First-principles data

* HgPbCl₆ in R3̄: r2SCAN ΔH_f -0.77 eV per atom
* Ir₃Pd₃Ge₂Si in Amm2: OFR2 ΔH_f -0.30 eV per atom
* CsBe₄P₂As in P4/mmm: LAK ΔH_f -0.35 eV per atom
* Mg₂Zn₃S₄Te in R3m: optB88-vdW (remark: doubtful: it includes the strain energy of another functional's geometry) ΔH_f -1.02 eV per atom
* BaSrMgAs₂ in Cmc2₁: r2SCAN ΔH_f -1.30 eV per atom
* Cd4HgTe5 in R3m: BEEF-vdW ΔH_f -0.37 eV per atom
* Sr₂MgGa₇ in C222: optB86b-vdW (remark: doubtful: it includes the strain energy of another functional's geometry) ΔH_f -0.44 eV per atom
* LiInSi₂O₆ in C222: SCAN+rVV10 (remark: doubtful: it includes the strain energy of another functional's geometry) ΔH_f -2.63 eV per atom